Calculated properties

Compound & Symmetry & Theory & Remark & top zone-centre optical mode [cm^-1] \\
\hline
TiNbV$_{4}$ & F$\bar{4}$3m, No. 216 & HSE12s & without LO-TO splitting & 284 \\